| Compound | Symmetry | Functional | Compression modulus [GPa] |
|---|---|---|---|
| Hf₃Zn | Pmm2 | PBEsol | 107 |